compound & system & theory & remark & barrier to hop into a neighbouring W vacancy [eV] \\
\hline
W-site Y in amorphous W$_{50}$Si$_{20}$N$_{30}$ & averaged over sites & PBEsol on r²SCAN geometries & not checked against measurements; a learned potential made the glass; some hops end in hardly any well; only 2 sites gave a value; sites were chosen for an easy hop of the host's atom & 1.03 \\